Relaxed structures from a DFT study of Si on P's site at the In core of the Lomer edge dislocation in InP (F-43m)

They can include metastable forms and reference structures, such as a clean host or a free molecule. Learned potentials proposed many of the starting structures, and made any amorphous part.

The defect in the dipole's cell (In280P279Si, charge -1), relaxed in r2SCAN:
560
Lattice="20.6708 -20.9767 -2.0937 20.6722 20.9767 2.0832 0 0 16.707" pbc="T T T"
In 20.709 -18.764 -0.01
P 22.861 -17.26 -0.01
P 18.731 -17.212 -0.006
In 21.266 -12.777 -0.009
In 25.387 -12.794 -0.003
In 17.211 -12.648 -0.005
In 13.133 -12.446 -0.004
P 27.556 -11.346 -0.004
P 19.285 -11.203 -0.005
P 23.34 -11.25 0
P 11.023 -11.095 -0.003
P 15.235 -11.1 -0.004
In 8.951 -6.914 -0.002
In 13.098 -6.919 -0.004
In 17.191 -6.831 -0.004
In 21.2 -6.738 -0.006
In 25.358 -6.738 -0.008
In 29.584 -6.654 -0.009
In 33.807 -6.651 -0.009
P 11.027 -5.541 -0.003
P 6.932 -5.434 -0.004
P 15.114 -5.434 -0.003
P 19.126 -5.225 -0.005
P 23.239 -5.224 -0.006
P 27.417 -5.175 -0.007
P 35.973 -5.174 -0.009
P 31.694 -5.059 -0.008
In 9.649 -1.242 0.008
In 12.387 -1.224 -0.004
In 1.57 -0.77 0.007
In 5.716 -0.834 0
In 16.311 -0.842 -0.004
In 20.473 -0.766 -0.005
In 24.685 -0.735 -0.007
In 38.705 -0.732 -0.01
In 28.969 -0.647 -0.008
In 34.423 -0.646 -0.009
P 20.231 -20.209 2.082
In 23.129 -15.788 2.078
In 19.008 -15.745 2.082
P 21.114 -14.251 2.082
P 25.281 -14.308 2.083
P 17.12 -14.084 2.084
In 19.298 -9.756 2.083
In 23.359 -9.752 2.085
In 27.55 -9.799 2.08
In 11.023 -9.689 2.085
In 15.222 -9.695 2.084
P 8.923 -8.323 2.086
P 13.126 -8.326 2.085
P 17.274 -8.254 2.084
P 25.453 -8.253 2.083
P 21.311 -8.212 2.085
P 29.623 -8.204 2.082
In 11.032 -4.137 2.089
In 7.059 -4.019 2.087
In 14.982 -4.015 2.086
In 18.895 -3.761 2.082
In 23.015 -3.738 2.082
In 27.263 -3.662 2.08
In 36.129 -3.661 2.079
In 31.697 -3.509 2.08
P 9.079 -2.599 2.093
P 12.975 -2.578 2.085
P 5.252 -2.284 2.086
P 16.789 -2.276 2.083
P 20.882 -2.219 2.083
P 25.047 -2.206 2.082
P 38.34 -2.206 2.078
P 29.366 -2.114 2.081
P 34.025 -2.115 2.08
In 8.467 1.995 2.071
In 13.524 2.01 2.08
In 4.213 2.176 2.076
In 17.827 2.181 2.082
In 22.011 2.213 2.083
In 26.103 2.251 2.082
In 37.287 2.252 2.078
In 29.916 2.763 2.08
In 33.469 2.757 2.08
P 11.014 3.203 2.081
P 6.448 3.622 2.103
P 15.581 3.608 2.083
P 19.854 3.715 2.083
P 23.986 3.766 2.083
P 27.808 4.074 2.081
P 35.576 4.07 2.079
P 31.695 4.474 2.08
In 8.955 8.013 2.086
In 13.101 8.008 2.084
In 17.32 8.172 2.084
In 21.454 8.202 2.083
In 25.508 8.333 2.082
In 29.586 8.532 2.081
P 11.031 9.617 2.091
P 15.164 9.629 2.085
P 19.369 9.713 2.084
P 23.432 9.774 2.082
P 27.484 9.88 2.081
In 25.526 14.148 2.081
In 17.36 14.241 2.084
In 21.515 14.238 2.083
P 23.588 15.75 2.082
P 19.477 15.751 2.083
In 20.707 -18.764 4.171
P 22.86 -17.259 4.171
P 18.731 -17.211 4.171
In 21.266 -12.776 4.171
In 25.395 -12.805 4.17
In 17.212 -12.649 4.172
In 13.134 -12.446 4.173
P 23.347 -11.257 4.17
P 27.555 -11.347 4.169
P 19.286 -11.203 4.172
P 11.024 -11.096 4.173
P 15.236 -11.101 4.172
In 8.951 -6.917 4.175
In 13.099 -6.922 4.175
In 17.19 -6.832 4.173
In 21.197 -6.733 4.171
In 25.358 -6.734 4.17
In 29.584 -6.65 4.169
In 33.809 -6.648 4.168
P 11.028 -5.545 4.178
P 6.931 -5.439 4.176
P 15.114 -5.435 4.174
P 19.123 -5.222 4.172
P 23.238 -5.222 4.171
P 27.417 -5.172 4.17
P 35.974 -5.172 4.168
P 31.695 -5.058 4.169
In 9.647 -1.231 4.172
In 12.387 -1.226 4.172
In 5.718 -0.85 4.174
In 1.569 -0.768 4.176
In 16.312 -0.844 4.172
In 20.472 -0.766 4.171
In 24.685 -0.735 4.171
In 38.706 -0.733 4.166
In 28.969 -0.646 4.169
In 34.424 -0.646 4.168
P 7.929 0.606 4.174
P 14.103 0.619 4.17
P 3.747 0.735 4.174
P 18.288 0.736 4.171
P 22.484 0.768 4.171
P 26.7 0.829 4.171
P 36.689 0.829 4.167
P 30.575 1.381 4.169
P 32.808 1.375 4.169
In 11.014 4.797 4.168
In 6.651 5.096 4.18
In 15.386 5.1 4.171
In 19.589 5.19 4.171
In 23.713 5.233 4.171
In 27.696 5.51 4.169
In 35.693 5.506 4.168
In 31.696 5.829 4.168
P 8.919 6.445 4.175
P 13.121 6.441 4.172
P 17.433 6.662 4.172
P 21.604 6.724 4.171
P 25.597 6.897 4.17
P 29.59 7.137 4.169
P 33.801 7.136 4.168
In 11.027 11.173 4.176
In 15.168 11.178 4.173
In 19.353 11.216 4.172
In 23.419 11.223 4.17
In 27.498 11.286 4.17
P 17.264 12.72 4.173
P 25.443 12.723 4.169
P 13.098 12.775 4.175
P 21.4 12.756 4.171
In 19.699 17.235 4.174
In 23.817 17.213 4.173
P 21.827 18.749 4.175
P 20.231 -20.209 6.261
In 23.129 -15.788 6.263
In 19.008 -15.745 6.261
P 21.114 -14.251 6.26
P 25.281 -14.308 6.256
P 17.12 -14.083 6.261
In 19.299 -9.756 6.261
In 23.36 -9.753 6.255
In 27.55 -9.799 6.258
In 11.024 -9.691 6.262
In 15.224 -9.698 6.261
P 8.923 -8.326 6.263
P 13.128 -8.331 6.261
P 17.275 -8.255 6.261
P 25.453 -8.253 6.257
P 21.311 -8.212 6.257
P 29.623 -8.204 6.256
In 11.025 -4.13 6.262
In 7.062 -4.018 6.263
In 14.979 -4.015 6.262
In 18.894 -3.76 6.261
In 23.015 -3.738 6.26
In 27.263 -3.662 6.259
In 36.13 -3.661 6.257
In 31.697 -3.509 6.258
P 9.074 -2.584 6.262
P 12.972 -2.576 6.262
P 5.251 -2.285 6.264
P 16.786 -2.275 6.261
P 20.881 -2.219 6.26
P 25.047 -2.206 6.259
P 38.342 -2.205 6.256
P 29.366 -2.114 6.258
P 34.025 -2.114 6.257
In 8.49 1.998 6.263
In 13.529 2.006 6.261
In 4.209 2.175 6.264
In 17.827 2.181 6.26
In 22.01 2.213 6.26
In 26.103 2.251 6.259
In 37.287 2.252 6.255
In 29.916 2.763 6.258
In 33.469 2.758 6.257
P 11.017 3.205 6.262
P 6.453 3.607 6.263
P 15.581 3.609 6.261
P 19.853 3.715 6.26
P 23.986 3.766 6.259
P 27.808 4.074 6.258
P 35.577 4.07 6.256
P 31.695 4.474 6.257
In 8.945 8.005 6.262
In 13.097 8.006 6.262
In 17.317 8.17 6.261
In 21.452 8.201 6.259
In 25.507 8.332 6.258
In 29.586 8.531 6.257
P 11.023 9.609 6.262
P 15.16 9.627 6.261
P 19.367 9.711 6.26
P 23.431 9.773 6.258
P 27.484 9.879 6.258
In 25.526 14.143 6.26
In 17.359 14.239 6.262
In 21.514 14.235 6.26
P 19.476 15.749 6.262
P 23.588 15.745 6.26
P 18.731 -17.211 8.349
In 25.387 -12.794 8.343
P 27.556 -11.346 8.342
P 19.285 -11.204 8.349
P 23.34 -11.25 8.34
In 13.1 -6.922 8.348
In 17.191 -6.832 8.349
In 21.2 -6.739 8.349
In 25.358 -6.738 8.348
In 29.584 -6.654 8.347
In 33.807 -6.651 8.345
P 11.028 -5.545 8.346
P 6.931 -5.439 8.35
P 15.114 -5.435 8.349
P 19.126 -5.225 8.349
P 23.239 -5.224 8.348
P 27.417 -5.175 8.346
P 35.972 -5.174 8.344
P 31.694 -5.059 8.345
In 20.472 -0.765 8.349
In 24.685 -0.735 8.348
In 38.706 -0.733 8.345
In 28.969 -0.646 8.347
In 34.424 -0.646 8.345
P 18.288 0.737 8.349
P 22.484 0.768 8.348
P 26.7 0.829 8.347
P 36.689 0.829 8.344
P 30.575 1.381 8.346
P 32.808 1.376 8.345
In 6.652 5.096 8.347
In 19.589 5.19 8.349
In 23.713 5.233 8.348
In 27.696 5.51 8.346
In 35.693 5.507 8.345
In 31.696 5.829 8.346
P 8.919 6.445 8.35
P 17.433 6.662 8.349
P 21.604 6.725 8.348
P 25.597 6.897 8.347
P 29.59 7.138 8.346
P 33.801 7.137 8.345
In 11.027 11.173 8.348
In 15.167 11.177 8.349
In 19.352 11.215 8.348
In 23.418 11.22 8.347
In 27.498 11.283 8.347
P 17.263 12.718 8.349
P 25.442 12.719 8.347
P 13.098 12.775 8.348
P 21.4 12.755 8.348
In 19.702 17.237 8.349
In 23.817 17.21 8.348
P 21.832 18.754 8.348
In 20.709 -18.764 8.353
P 22.861 -17.26 8.351
In 21.266 -12.777 8.351
In 17.212 -12.649 8.35
In 13.133 -12.446 8.35
P 11.023 -11.095 8.351
P 15.236 -11.101 8.35
In 8.951 -6.917 8.351
In 9.648 -1.231 8.351
In 12.387 -1.226 8.352
In 5.718 -0.85 8.353
In 1.569 -0.768 8.354
In 16.311 -0.843 8.35
P 7.929 0.606 8.352
P 14.103 0.619 8.352
P 3.748 0.735 8.355
In 11.014 4.797 8.356
In 15.386 5.1 8.351
P 13.121 6.441 8.351
P 20.227 -20.212 10.438
In 23.136 -15.79 10.449
In 19.008 -15.745 10.44
P 21.116 -14.255 10.437
P 25.277 -14.296 10.414
P 17.12 -14.084 10.438
In 19.299 -9.756 10.438
In 23.363 -9.762 10.437
In 27.55 -9.807 10.437
In 11.024 -9.689 10.439
In 15.222 -9.695 10.438
P 8.923 -8.323 10.44
P 13.126 -8.326 10.438
P 17.275 -8.254 10.438
P 25.454 -8.257 10.435
P 21.315 -8.217 10.437
P 29.622 -8.208 10.434
In 11.032 -4.138 10.434
In 7.059 -4.019 10.438
In 14.982 -4.015 10.438
In 18.896 -3.762 10.437
In 23.015 -3.739 10.436
In 27.263 -3.663 10.435
In 36.128 -3.662 10.433
In 31.697 -3.51 10.434
P 9.079 -2.6 10.43
P 12.975 -2.578 10.439
P 5.252 -2.285 10.441
P 16.789 -2.277 10.438
P 20.882 -2.22 10.437
P 25.048 -2.206 10.436
P 38.339 -2.206 10.432
P 29.366 -2.115 10.434
P 34.024 -2.115 10.433
In 13.524 2.01 10.443
In 17.827 2.181 10.438
In 22.011 2.213 10.437
In 26.103 2.251 10.436
In 37.287 2.252 10.433
In 29.917 2.763 10.434
In 33.47 2.758 10.434
P 11.014 3.204 10.443
P 6.448 3.622 10.424
P 15.581 3.608 10.439
P 19.854 3.715 10.437
P 23.986 3.766 10.436
P 27.809 4.074 10.435
P 35.577 4.071 10.433
P 31.695 4.474 10.434
In 8.956 8.014 10.439
In 13.101 8.008 10.44
In 17.319 8.171 10.437
In 21.453 8.201 10.437
In 25.508 8.332 10.436
In 29.586 8.531 10.435
P 11.031 9.617 10.433
P 15.163 9.629 10.438
P 19.369 9.712 10.437
P 23.432 9.774 10.436
P 27.484 9.879 10.436
In 25.526 14.143 10.434
In 17.359 14.239 10.437
In 21.514 14.235 10.436
P 19.476 15.748 10.435
P 23.587 15.745 10.436
In 8.467 1.995 10.455
In 4.213 2.176 10.453
In 20.708 -18.76 12.525
P 22.86 -17.282 12.524
P 18.724 -17.214 12.525
In 21.267 -12.777 12.525
In 25.396 -12.822 12.523
In 17.212 -12.649 12.526
In 13.134 -12.446 12.527
P 27.556 -11.356 12.523
P 23.35 -11.263 12.524
P 19.286 -11.204 12.526
P 11.024 -11.095 12.528
P 15.236 -11.1 12.526
In 8.951 -6.914 12.528
In 13.098 -6.919 12.527
In 17.191 -6.832 12.526
In 21.2 -6.739 12.525
In 25.358 -6.739 12.523
In 29.584 -6.655 12.522
In 33.807 -6.651 12.522
P 11.027 -5.541 12.527
P 6.932 -5.435 12.53
P 15.114 -5.434 12.527
P 19.127 -5.225 12.525
P 23.239 -5.225 12.524
P 27.417 -5.175 12.523
P 35.973 -5.174 12.521
P 31.694 -5.06 12.522
In 9.649 -1.243 12.515
In 12.387 -1.224 12.528
In 1.57 -0.77 12.523
In 5.716 -0.834 12.527
In 16.311 -0.842 12.525
In 20.474 -0.766 12.525
In 24.686 -0.735 12.524
In 38.705 -0.733 12.521
In 28.968 -0.647 12.523
In 34.423 -0.646 12.521
P 7.94 0.587 12.535
P 14.107 0.619 12.53
P 3.727 0.728 12.535
P 18.29 0.735 12.525
P 22.485 0.767 12.524
P 26.701 0.828 12.524
P 36.686 0.828 12.52
P 30.575 1.38 12.522
P 32.808 1.375 12.522
In 11.019 4.803 12.533
In 6.654 5.096 12.542
In 15.392 5.103 12.527
In 19.592 5.191 12.526
In 23.714 5.233 12.525
In 27.697 5.51 12.523
In 35.693 5.506 12.522
In 31.695 5.829 12.522
P 13.13 6.444 12.527
P 8.931 6.457 12.509
P 17.438 6.664 12.526
P 21.606 6.725 12.525
P 25.598 6.897 12.524
P 29.59 7.138 12.523
P 33.801 7.137 12.522
In 11.025 11.167 12.528
In 15.168 11.178 12.527
In 19.353 11.216 12.526
In 23.419 11.223 12.524
In 27.498 11.286 12.524
P 17.264 12.72 12.526
P 25.443 12.723 12.524
P 13.096 12.772 12.527
P 21.401 12.756 12.525
In 19.699 17.235 12.524
In 23.817 17.213 12.523
P 21.827 18.749 12.521
P 20.227 -20.212 14.612
In 23.136 -15.79 14.599
In 19.008 -15.745 14.611
P 21.115 -14.254 14.612
P 25.277 -14.296 14.633
P 17.119 -14.083 14.615
In 19.299 -9.756 14.614
In 23.363 -9.762 14.611
In 27.55 -9.807 14.609
In 11.023 -9.689 14.616
In 15.223 -9.695 14.615
P 8.923 -8.323 14.616
P 13.126 -8.326 14.615
P 17.275 -8.254 14.615
P 25.454 -8.257 14.612
P 21.315 -8.217 14.613
P 29.622 -8.208 14.611
In 11.028 -4.131 14.616
In 7.062 -4.009 14.616
In 14.982 -4.014 14.615
In 18.895 -3.761 14.613
In 23.015 -3.739 14.612
In 27.263 -3.663 14.611
In 36.129 -3.661 14.61
In 31.697 -3.51 14.61
P 9.079 -2.586 14.615
P 12.975 -2.578 14.616
P 5.253 -2.277 14.617
P 16.789 -2.275 14.614
P 20.882 -2.22 14.613
P 25.048 -2.207 14.612
P 38.34 -2.206 14.609
P 29.366 -2.115 14.611
P 34.024 -2.115 14.61
In 8.503 2.04 14.615
In 13.537 2.025 14.615
In 4.26 2.186 14.618
In 17.835 2.182 14.614
In 22.014 2.213 14.613
In 26.104 2.251 14.612
In 37.283 2.251 14.609
In 29.916 2.762 14.611
In 33.468 2.758 14.611
P 11.06 3.199 14.615
Si 6.477 3.617 14.617
P 15.599 3.61 14.615
P 19.86 3.716 14.614
P 23.989 3.766 14.613
P 27.809 4.074 14.611
P 35.574 4.07 14.61
P 31.693 4.474 14.611
In 8.949 7.993 14.616
In 13.101 8.009 14.615
In 17.32 8.172 14.614
In 21.454 8.202 14.613
In 25.509 8.333 14.612
In 29.586 8.532 14.611
P 11.024 9.608 14.616
P 15.164 9.629 14.615
P 19.37 9.713 14.614
P 23.432 9.774 14.613
P 27.485 9.88 14.612
In 25.526 14.148 14.612
In 17.36 14.24 14.615
In 21.515 14.238 14.614
P 23.588 15.75 14.614
P 19.477 15.751 14.614
P 7.94 0.588 16.697
P 14.107 0.619 16.699
P 3.727 0.728 16.701
P 18.29 0.735 16.702
P 22.485 0.767 16.701
P 26.701 0.828 16.701
P 36.686 0.828 16.698
P 30.574 1.38 16.699
P 32.807 1.375 16.699
In 11.019 4.803 16.698
In 6.653 5.096 16.692
In 15.391 5.103 16.702
In 19.592 5.191 16.702
In 23.714 5.233 16.701
In 27.697 5.51 16.7
In 35.692 5.506 16.698
In 31.695 5.829 16.699
P 13.13 6.444 16.704
P 8.931 6.457 16.722
P 17.438 6.664 16.703
P 21.606 6.725 16.702
P 25.598 6.897 16.7
P 29.59 7.138 16.7
P 33.801 7.137 16.698
In 11.026 11.167 16.703
In 15.169 11.178 16.703
In 19.353 11.216 16.703
In 23.419 11.223 16.701
In 27.498 11.286 16.7
P 17.265 12.72 16.703
P 25.443 12.723 16.7
P 13.096 12.773 16.704
P 21.401 12.757 16.702
In 19.704 17.24 16.702
In 23.819 17.219 16.701
P 21.829 18.756 16.702
